Computed values

Compound & Space group & System & Theory & Remark & Result \\
\hline
BaLaAuTe3 & Cmcm & neutral point defect La_Au, 36-atom supercell & r²SCAN & doubtful: the moment doesn't fit the electron count, so bands are partly filled on this k-mesh & total spin moment ms of the cell 1.5 Bohr magnetons; largest atomic spin magnetic moment 0.384 Bohr magnetons \\
Li2ScRhO4 & P2/m & - & r²SCAN & - & theoretical maximum gap around the Fermi energy 1.724 eV; theoretical energy gap between occupied and unoccupied states 1.724 eV \\
MgCu3Zn2 & - & (10-10)-cut slab, roughly 11 Å in thickness, outermost Cu sites occupied by Pt & r²SCAN & - & density of states within about 0.2 eV of the Fermi energy 0.307 states/eV per atom \\
cation-ordered rock-salt lithium orthoniobate & - & point defect Sn_Nb, 1/4 substitution & LDA & - & total spin moment ms of the cell 0.998 Bohr magnetons; largest atomic spin magnetic moment 0.119 Bohr magnetons \\
Sc8Ag3AuHg2Al2 & Cm & - & r²SCAN & - & density of states within about 0.4 eV of the Fermi energy 0.742 states/eV per atom; formation energy referenced to the R-3m phases of Sc4Ag2HgAl and Sc4Au2HgAl -1.805 meV per atom \\
Ti5RhSb2 (101) surface & I4/mcm & 6.9-Å-thick slab & PBEsol & - & workfunction 3.90 eV \\
Li8PtO6 & R-3 & Mn substituting for Li (12-fold site), 6.25% Mn & TPSS & - & total spin moment ms of the cell 4 Bohr magnetons; largest atomic spin magnetic moment 3.458 Bohr magnetons \\
AgGeSiP3 & Cm & - & r²SCAN & - & volume 20.1 Å³ per atom \\
Sc4Ni4GaSi3 & P2/m & - & PET-OMat-S (machine-learned potential) & - & volume 14.5 Å³ per atom \\
Y4CuIn (100) surface & P2_1/m & 10.4-Å-thick slab & HISS & - & workfunction 3.22 eV \\
Ta3Au2 (001) surface & I4/mmm & 22.8-Å-thick slab & WC & - & workfunction 4.72 eV \\
Mg2AgInS4 & Cm & - & r²SCAN & - & electron band mass 0.23 m_0 \\